[HISS] Ta4W, film, in (100) orientation,, approx. thickness: 7 Å, orientation: {210} (parent cubic basis), substitution: Nb for outermost Ta: mean density of states in a window of roughly ±0.2 eV centred on E_F = 0.715 states/eV per atom
[vdW-DF3-opt2] LaSc5Zn4 in P4/mmm, (101) surface, 13.1 Å film: mean density of states in a window of roughly ±0.2 eV centred on E_F = 1.273 states/eV per atom
[HSE06] MnCoGe (10-10) in P6_3/mmc, film thickness 3.5 Å: mean density of states in a window of roughly ±0.2 eV centred on E_F = 0.397 states/eV per atom, degree of spin polarisation around E_F = 10.85 %, maximum atom-resolved spin moment = 4.002 μB
[mTASK] ScAuAg, (100) film, about 9 Å thick: mean density of states in a window of roughly ±0.2 eV centred on E_F = 0.451 states/eV per atom
[PBEsol] SrPdP (11-20) in P6_3/mmc, film thickness 8.2 Å: mean density of states in a window of roughly ±0.2 eV centred on E_F = 0.713 states/eV per atom
[HSE06] IrCo2Pt (100) in P4/nmm, film thickness 7.4 Å: mean density of states in a window of roughly ±0.2 eV centred on E_F = 0.354 states/eV per atom, degree of spin polarisation around E_F = 0.45 %
[r2SCAN+SOC] Pd5Al2 in C2/c, (001) surface, 10.7 Å film: mean density of states in a window of roughly ±0.2 eV centred on E_F = 0.408 states/eV per atom
[HSE06] Rh4NiIn5 (110) in P4/mmm, film thickness 6.6 Å (remark: doubtful): mean density of states in a window of roughly ±0.2 eV centred on E_F = 0.354 states/eV per atom
[TM] Ba2Ag (10-10) in P-3m1, film thickness 8.2 Å: mean density of states in a window of roughly ±0.2 eV centred on E_F = 1.215 states/eV per atom
[HSE06] IrPtGe4, film, in (110) orientation,, roughly 8 Å in thickness, outermost Ir sites occupied by Ru: mean density of states in a window of roughly ±0.2 eV centred on E_F = 0.432 states/eV per atom
[PBEsol] Pd2AsTe in P-6m2: mean density of states in a window of roughly ±0.2 eV centred on E_F = 0.533 states/eV per atom
[SG4] La5Ir2Zn5, film, in (100) orientation,, ≈12-Å-thick layer, indices in the ordered crystal's lattice basis: mean density of states in a window of roughly ±0.2 eV centred on E_F = 0.857 states/eV per atom
[PBEsol] ScPtIn2 (001) in Cmcm, film thickness 15.1 Å: mean density of states in a window of roughly ±0.2 eV centred on E_F = 0.517 states/eV per atom
[r2SCAN+rVV10] Mg2Ni3In (11-20) in P6_3/mmc, film thickness 7.6 Å: mean density of states in a window of roughly ±0.2 eV centred on E_F = 0.624 states/eV per atom
[PBEsol] Ba2Cu4Zn5 (100) in C2/m, film thickness 10.2 Å: mean density of states in a window of roughly ±0.2 eV centred on E_F = 0.455 states/eV per atom
[r²SCAN] NiCu2Al3 in P4/mmm, (110) surface, 10.4 Å film (remark: doubtful): mean density of states in a window of roughly ±0.2 eV centred on E_F = 0.270 states/eV per atom
[PBEsol+SOC] WCrO4 (010) in Cmmm, film thickness 6.7 Å (remark: not the ground state): mean density of states in a window of roughly ±0.2 eV centred on E_F = 0.438 states/eV per atom, maximum atom-resolved spin moment = 3.096 μB, magnitude of the largest atomic orbital magnetic moment = 0.043 μB
[WC] Sc5GeS4 in I4/m, (110) surface, 11.7 Å film: mean density of states in a window of roughly ±0.2 eV centred on E_F = 0.516 states/eV per atom
[PBEsol] VMo in Pmmn: mean density of states in a window of roughly ±0.2 eV centred on E_F = 0.802 states/eV per atom
[r2SCAN+rVV10] ScRuCoP2 (100) in I-4m2, film thickness 3.8 Å (remark: doubtful): mean density of states in a window of roughly ±0.2 eV centred on E_F = 0.412 states/eV per atom
[r2SCAN+rVV10] YNiZn3 in P21/m, (010) surface, 8.0 Å film: mean density of states in a window of roughly ±0.2 eV centred on E_F = 0.543 states/eV per atom
[r²SCAN] NiSe (100) in P4_2/mnm, film thickness 9.6 Å: mean density of states in a window of roughly ±0.2 eV centred on E_F = 0.988 states/eV per atom
[OFR2] Mg3Au2In in P4/mmm: mean density of states in a window of roughly ±0.2 eV centred on E_F = 0.334 states/eV per atom
[WC] LaRhGeO (100) in P4/nmm, film thickness 4.1 Å (remark: doubtful: the k-mesh, or the interpolation on it, may be too coarse): mean density of states in a window of roughly ±0.2 eV centred on E_F = 0.153 states/eV per atom
[r²SCAN] Au2Zn3 in P-3m1: mean density of states in a window of roughly ±0.2 eV centred on E_F = 0.295 states/eV per atom
[vdW-DF3-opt2] Y2Pd6B in R-3m: mean density of states in a window of roughly ±0.2 eV centred on E_F = 0.420 states/eV per atom
[r2SCAN+rVV10] Sc5SbTe4 in I4/m: mean density of states in a window of roughly ±0.2 eV centred on E_F = 0.671 states/eV per atom
[rMS-RPBEl] SrAuAg (11-20) in P-6m2, film thickness 11.8 Å (remark: doubtful): mean density of states in a window of roughly ±0.2 eV centred on E_F = 0.282 states/eV per atom
[r2SCAN+SOC] Mo2CSi (11-20) in P-6m2, film thickness 5.9 Å: mean density of states in a window of roughly ±0.2 eV centred on E_F = 0.472 states/eV per atom
[HSE06] YNi2Al2 in I4/mmm, (100) surface, 3.9 Å film: mean density of states in a window of roughly ±0.2 eV centred on E_F = 0.809 states/eV per atom
[HSE06] Mn3Sb, (111) film, about 9 Å thick, with Ni for the outermost Mn: mean density of states in a window of roughly ±0.2 eV centred on E_F = 0.262 states/eV per atom, degree of spin polarisation around E_F = -17.16 %, maximum atom-resolved spin moment = 3.747 μB
[r²SCAN] FePt4 in I4/m: mean density of states in a window of roughly ±0.2 eV centred on E_F = 0.991 states/eV per atom, degree of spin polarisation around E_F = -43.65 %, maximum atom-resolved spin moment = 3.471 μB